DFT results

Compound	System	Theory	Remark	Result
fluorinated α-Al2O3(0001), with 15.3 F per nm²	ligand transfer F* + Ga(CH3)3 → CH3* + GaF(CH3)2, which hands CH3 to a top Al atom (originally bonded to 3 O and 3 F), 1.37 nm² cell	transition-state theory on HSE06-D3(BJ)//r2SCAN+rVV10	r2SCAN+rVV10 missed its lab check on barriers; the products lie above the transition state	log10 of the rate constant (s⁻¹) from the adsorbed state at 150 °C -8.3; log10 of the rate constant (s⁻¹) from the adsorbed state at 250 °C -4.3; log10 of the rate constant (s⁻¹) from the adsorbed state at 350 °C -1.6
Si(001) 2×1 surface with the first layer replaced by Ge, without co-adsorbates	reaction SiHCl* → SiH* + Cl* (decomposition of an adsorbed fragment; the group's Cl moves to a surface Ge atom that is three or more bonds from its site) bridging neighbouring atoms of two dimers in one row (Ge and Ge), 2.36 nm² surface cell	transition-state theory on RPBE//r2SCAN+rVV10	r2SCAN+rVV10 missed its lab check on barriers; a state with two lone dangling bonds may have a lower, spin-polarized form	log10 k_IS→TS (k in s⁻¹, IS = start of the path) at 400 °C 5.6; log10 k_IS→TS (k in s⁻¹, IS = start of the path) at 600 °C 7.3; log10 k_IS→TS (k in s⁻¹, IS = start of the path) at 800 °C 8.3; log10 k_IS→TS (k in s⁻¹, IS = start of the path) at 1000 °C 9.1
Si(001) 2×1 surface without co-adsorbates	reaction GeH3* → GeH2* + H* (decomposition of an adsorbed fragment; the group's H moves to a surface Si atom that is bonded to its site, and its Ge atom bonds to a surface Si atom that is bonded to its site) at neighbouring atoms of two dimers in one row (Si-GeH3 and Si-H), 2.36 nm² surface cell	transition-state theory on rev-vdW-DF2//r2SCAN+rVV10	r2SCAN+rVV10 missed its lab check on barriers; a state with two lone dangling bonds may have a lower, spin-polarized form; the path was followed in a higher electronic state	log10 of k in 1/s for the activated step at a temperature of 400 °C 10.4; log10 of k in 1/s for the activated step at a temperature of 600 °C 10.8; log10 of k in 1/s for the activated step at a temperature of 800 °C 11.1; log10 of k in 1/s for the activated step at a temperature of 1000 °C 11.2
α-cristobalite SiO₂(101) surface with a single-silanol density of 4.9 nm⁻²	reaction O-H* + SiH(NMe2)3 → O-Si(NMe2)3* + H2 (first ligand exchange), 1.63 nm² surface cell	transition-state theory on r2SCAN+rVV10	this method missed its lab check on barriers	log10 of the rate constant in s⁻¹ from the adsorbed state at 100 °C -9.9; log10 of the rate constant in s⁻¹ from the adsorbed state at 200 °C -5.0; log10 of the rate constant in s⁻¹ from the adsorbed state at 300 °C -1.8; log10 of the rate constant in s⁻¹ from the adsorbed state at 400 °C 0.4
Ru(0001) with 1.0 Cl per nm² on its terrace	etch step *RuCl + *Cl → RuCl2(g) (the Ru is an adatom, and takes Cl from the terrace), 1.01 nm² cell	transition-state theory on RPBE//r2SCAN+rVV10	not checked against measurements; a higher saddle may lie on the way; the products lie above the transition state	log10 of the rate constant of the barrier-crossing step at 25 °C, with k in s⁻¹ -0.7; log10 of the rate constant of the barrier-crossing step at 250 °C, with k in s⁻¹ 5.0; log10 of the rate constant of the barrier-crossing step at 600 °C, with k in s⁻¹ 8.0
amorphous Ta₂O₅ with an areal OH density of 4.7 groups/nm²	reaction O-H* + O-Hf(NMe2)3* → (O)2Hf(NMe2)2* + HNMe2 (later ligand exchange; following O-H* + Hf(NMe2)4 → O-Hf(NMe2)3* + HNMe2; the grafted Hf is bonded to one O and one OH of the surface), 1.27 nm² surface cell	transition-state theory on HSE06-D3(BJ)//r2SCAN+rVV10	r2SCAN+rVV10 missed its lab check on barriers; one patch of a glass that a learned potential made; the products lie above the transition state	log10 k_IS→TS (k in s⁻¹, IS = start of the path) at 100 °C 4.3; log10 k_IS→TS (k in s⁻¹, IS = start of the path) at 200 °C 6.1; log10 k_IS→TS (k in s⁻¹, IS = start of the path) at 300 °C 7.3; log10 k_IS→TS (k in s⁻¹, IS = start of the path) at 400 °C 8.1
clean 2×1 surface of pseudomorphic Si₀.₇₅Ge₀.₂₅(001) with the Si in-plane lattice parameter (in-plane strain −1.0%)	reaction SiH2Cl2(g) → SiHCl2* + H* (dissociative adsorption; SiHCl2 goes to the Ge atom and H to the Si atom) at the two atoms of one dimer (bare Si and bare Ge), 2.36 nm² surface cell	transition-state theory on HSE06-D3(BJ)//r2SCAN+rVV10	r2SCAN+rVV10 missed its lab check on barriers; one random arrangement of the alloy	log10 of the rate constant in s⁻¹ from the adsorbed state at 800 °C 9.9; log10 of the rate constant in s⁻¹ from the adsorbed state at 1000 °C 10.2
bare Si(001)-2×1 surface	reaction In (second layer) + Si (top layer) → In (top layer) + Si (second layer) (direct exchange between the top two layers; the two bonded atoms swap places directly, with no adatom or vacancy to help), 2.36 nm² surface cell	transition-state theory on HSE06-D3(BJ)//r2SCAN+rVV10	not checked against measurements; the surface rearranged as it relaxed	log10 of k in 1/s for the activated step at a temperature of 400 °C 4.8; log10 of k in 1/s for the activated step at a temperature of 600 °C 6.8; log10 of k in 1/s for the activated step at a temperature of 800 °C 8.0; log10 of k in 1/s for the activated step at a temperature of 1000 °C 8.9
otherwise clean GaAs(001)-β2(2×4)	reaction C2H5* → H* + C2H4(g) (β-hydride elimination; the group's β H atom goes to a surface As atom that is bonded to its site) at a threefold atom at the trench's edge and the dimer atom that it bears (Ga-C2H5 and bare As), 2.55 nm² cell	transition-state theory on RPBE//r2SCAN+rVV10	not checked against measurements; the products lie above the transition state	log10 of k in 1/s for the activated step at a temperature of 400 °C 2.8; log10 of k in 1/s for the activated step at a temperature of 550 °C 4.7; log10 of k in 1/s for the activated step at a temperature of 700 °C 6.0
amorphous HfO₂ with an areal OH density of 6.7 groups/nm²	reaction O-H* + Ta(NMe2)5 → O-Ta(NMe2)4* + HNMe2 (first ligand exchange), 1.19 nm² surface cell	transition-state theory on rev-vdW-DF2//r2SCAN+rVV10	r2SCAN+rVV10 missed its lab check on barriers; a barrierless path may exist; a more strongly bound state lies off this path; one patch of a glass that a learned potential made	log10 of the rate constant in s⁻¹ from the adsorbed state at 100 °C 9.1; log10 of the rate constant in s⁻¹ from the adsorbed state at 200 °C 9.7; log10 of the rate constant in s⁻¹ from the adsorbed state at 300 °C 10.1; log10 of the rate constant in s⁻¹ from the adsorbed state at 400 °C 10.3
GaN(0001)-2x2 (N adatoms, otherwise H-covered)	reaction SiH3* + H* → SiH4(g) (recombinative desorption) at an adatom and the nearest rest atom (N-SiH3 and Ga-H), 1.05 nm² surface cell	transition-state theory on rev-vdW-DF2//r2SCAN+rVV10	r2SCAN+rVV10 missed its lab check on barriers; the products lie above the transition state	log10 of k in 1/s for the activated step at a temperature of 700 °C -1.8; log10 of k in 1/s for the activated step at a temperature of 900 °C 0.7; log10 of k in 1/s for the activated step at a temperature of 1100 °C 2.5
H-Ge(111) surface with each top Ge atom singly terminated	etch step (*Ge)3GeH + H2O(g) + H2O(g) → (*Ge)3Ge(OH) + H2(g) + H2O(g) (H2O replacing H, with a second H2O as the proton's relay), 1.25 nm² surface cell	transition-state theory on HSE06-D3(BJ)//r2SCAN+rVV10	r2SCAN+rVV10 missed its lab check on barriers	log10 of the rate constant in s⁻¹ for reaction from the adsorbed state at 25 °C -16.2; log10 of the rate constant in s⁻¹ for reaction from the adsorbed state at 250 °C -5.0; log10 of the rate constant in s⁻¹ for reaction from the adsorbed state at 600 °C 0.8
(100) crystal plane of beta-phase ZrF₄, as a surface	ligand transfer F* + Hacac → acac* + HF, which hands acac to a top Zr atom (originally bonded to 6 F), 1.54 nm² surface cell	transition-state theory on ωB97M-V//r2SCAN+rVV10	r2SCAN+rVV10 missed its lab check on barriers; the products lie above the transition state	log10 of the rate constant (s⁻¹) from the adsorbed state at 150 °C 5.8; log10 of the rate constant (s⁻¹) from the adsorbed state at 250 °C 7.2; log10 of the rate constant (s⁻¹) from the adsorbed state at 350 °C 8.1
clean Ir(111)	reaction H2O → OH* + H* (dissociative adsorption), 1.02 nm² surface cell	transition-state theory on rev-vdW-DF2//r2SCAN+rVV10	r2SCAN+rVV10 missed its lab check on barriers	log10 of the rate constant in s⁻¹ from the adsorbed state at 300 °C 6.3; log10 of the rate constant in s⁻¹ from the adsorbed state at 400 °C 7.2
Mo(110) with a terrace O coverage of 8.0 nm⁻²	etch step *MoO + *O → MoO2(g) (the Mo is an adatom, and takes O from the terrace), 1.12 nm² surface cell	transition-state theory on r2SCAN+rVV10	not checked against measurements; the products lie above the transition state	common logarithm of k in s⁻¹ from the starting state of the path, 25 °C 4.2; common logarithm of k in s⁻¹ from the starting state of the path, 250 °C 8.2; common logarithm of k in s⁻¹ from the starting state of the path, 600 °C 10.3
bilayer-stepped 4H-SiC(0001), otherwise H-saturated	reaction SiH3* → SiH2* + H* (decomposition of an adsorbed fragment; the group's H moves to a surface C atom that is two bonds from its site) at two neighbouring atoms of a step's edge (C-SiH3 and bare C), 2.62 nm² surface cell	transition-state theory on RPBE//r2SCAN+rVV10	r2SCAN+rVV10 missed its lab check on barriers	log10 of k in 1/s for the activated step at a temperature of 1100 °C 10.9; log10 of k in 1/s for the activated step at a temperature of 1350 °C 11.2; log10 of k in 1/s for the activated step at a temperature of 1600 °C 11.5
bare β-Ga2O3(010)	reaction HfCl4 → HfCl3* + Cl* (dissociative adsorption), 1.37 nm² cell	transition-state theory on ωB97M-V//r2SCAN+rVV10	r2SCAN+rVV10 missed its lab check on barriers	log10 of the rate constant in s⁻¹ from the adsorbed state at 100 °C 10.0; log10 of the rate constant in s⁻¹ from the adsorbed state at 200 °C 10.6; log10 of the rate constant in s⁻¹ from the adsorbed state at 300 °C 10.9; log10 of the rate constant in s⁻¹ from the adsorbed state at 400 °C 11.1
β-Si₃N₄ (0001) surface with NH₂ and NH densities of 6.0 and 6.0 nm⁻², respectively	reaction N-H* + Hf(OMe)4 → N-Hf(OMe)3* + MeOH (first ligand exchange), 1.50 nm² surface cell	transition-state theory on HSE06-D3(BJ)//r2SCAN+rVV10	r2SCAN+rVV10 missed its lab check on barriers; the products lie above the transition state	log10 of the rate constant in s⁻¹ from the adsorbed state at 100 °C 3.4; log10 of the rate constant in s⁻¹ from the adsorbed state at 200 °C 5.4; log10 of the rate constant in s⁻¹ from the adsorbed state at 300 °C 6.7; log10 of the rate constant in s⁻¹ from the adsorbed state at 400 °C 7.6
otherwise clean Si(001)-2×1	reaction Cl* + H* → HCl(g) (recombinative desorption) at the two atoms of one dimer (Si-Cl and Sn-H), 2.36 nm² cell	transition-state theory on r2SCAN+rVV10	this method missed its lab check on barriers; the products lie above the transition state	log10 of k in 1/s for the activated step at a temperature of 400 °C -0.2; log10 of k in 1/s for the activated step at a temperature of 600 °C 2.9; log10 of k in 1/s for the activated step at a temperature of 800 °C 4.8; log10 of k in 1/s for the activated step at a temperature of 1000 °C 6.2
NH₂- and H-covered AlN(101̄0), each outermost Al bearing one NH₂ and each outermost N one H	reaction N-H* + AlBr3 → N-AlBr2* + HBr (first ligand exchange), 0.93 nm² surface cell	transition-state theory on ωB97M-V//r2SCAN+rVV10	r2SCAN+rVV10 missed its lab check on barriers; the products lie above the transition state	log10 of the rate constant in s⁻¹ from the adsorbed state at 100 °C 4.2; log10 of the rate constant in s⁻¹ from the adsorbed state at 200 °C 5.9; log10 of the rate constant in s⁻¹ from the adsorbed state at 300 °C 6.9; log10 of the rate constant in s⁻¹ from the adsorbed state at 400 °C 7.6
hydroxylated anatase TiO₂(001) with 4.7 terminal OH/nm²	reaction (O)2TiCl2* + H2O → (O)2TiCl(OH)* + HCl (co-reactant's ligand exchange; following O-H* + TiCl4 → O-TiCl3* + HCl and then O-H* + O-TiCl3* → (O)2TiCl2* + HCl; the grafted Ti is bonded to two O of the surface), 1.28 nm² surface cell	transition-state theory on rev-vdW-DF2//r2SCAN+rVV10	r2SCAN+rVV10 missed its lab check on barriers; the products lie above the transition state	log10 of the rate constant in s⁻¹ from the adsorbed state at 300 °C 8.6; log10 of the rate constant in s⁻¹ from the adsorbed state at 400 °C 9.2
bare InP(110)	reaction Si (adatom) + In (top layer) → Si (top layer) + In (adatom) (an adatom's exchange into the top layer), 1.47 nm² surface cell	transition-state theory on rev-vdW-DF2//r2SCAN+rVV10	not checked against measurements	log10 of k in 1/s for the activated step at a temperature of 400 °C 10.9; log10 of k in 1/s for the activated step at a temperature of 550 °C 11.2; log10 of k in 1/s for the activated step at a temperature of 700 °C 11.4
fluorinated bixbyite In2O3(111), with 3.4 F per nm²	ligand transfer F* + Al(CH3)3 → CH3* + AlF(CH3)2, which hands CH3 to a top In atom (originally bonded to 3 O and 3 F), 1.78 nm² cell	transition-state theory on RPBE//r2SCAN+rVV10	r2SCAN+rVV10 missed its lab check on barriers; a higher saddle may lie on the way; the products lie above the transition state	log10 of the rate constant (s⁻¹) from the adsorbed state at 150 °C 1.4; log10 of the rate constant (s⁻¹) from the adsorbed state at 250 °C 3.3; log10 of the rate constant (s⁻¹) from the adsorbed state at 350 °C 4.6
Ge(001) 2×1 surface without co-adsorbates	reaction SiH2Cl* → SiH2* + Cl* (decomposition of an adsorbed fragment; the group's Cl moves to a surface Ge atom that is three or more bonds from its site, and its Si atom bonds to a surface Ge atom that is two bonds from its site) at the two atoms of one dimer (Ge-SiH2Cl and Sn-Cl), 2.56 nm² surface cell	transition-state theory on RPBE//r2SCAN+rVV10	r2SCAN+rVV10 missed its lab check on barriers; a higher saddle may lie on the way; a lower path may exist; a state with two lone dangling bonds may have a lower, spin-polarized form; other bonds change too	log10 of k in 1/s for the activated step at a temperature of 300 °C 0.6; log10 of k in 1/s for the activated step at a temperature of 400 °C 2.3; log10 of k in 1/s for the activated step at a temperature of 500 °C 3.6
clean Cu(111)	reaction MoCl3* → MoCl2* + Cl* (further dissociation; following MoCl5 → MoCl4* + Cl* and then MoCl4* → MoCl3* + Cl*; the grafted Mo is bonded to four Cu of the surface), 0.88 nm² surface cell	transition-state theory on RPBE//r2SCAN+rVV10	not checked against measurements	log10 of k in 1/s for the activated step at a temperature of 100 °C 6.8; log10 of k in 1/s for the activated step at a temperature of 200 °C 7.9; log10 of k in 1/s for the activated step at a temperature of 300 °C 8.6; log10 of k in 1/s for the activated step at a temperature of 400 °C 9.1
InP (001) (2x4 mixed-dimer reconstruction, otherwise clean)	reaction CH3* + H* → CH4(g) (recombinative desorption) at the two atoms of one dimer (In-CH3 and P-H), 2.77 nm² surface cell	transition-state theory on r2SCAN+rVV10	this method missed its lab check on barriers	log10 of k in 1/s for the activated step at a temperature of 400 °C 1.6; log10 of k in 1/s for the activated step at a temperature of 550 °C 3.7; log10 of k in 1/s for the activated step at a temperature of 700 °C 5.1
otherwise clean Ge(001)-2×1 with one C atom as the first atom's dimer partner	reaction Cl* + H* → HCl(g) (recombinative desorption) at neighbouring atoms of two dimers in one row (Ge-Cl and Ge-H), 2.56 nm² surface cell	transition-state theory on r2SCAN+rVV10	this method missed its lab check on barriers	log10 of k in 1/s for the activated step at a temperature of 300 °C -1.0; log10 of k in 1/s for the activated step at a temperature of 400 °C 1.1; log10 of k in 1/s for the activated step at a temperature of 500 °C 2.7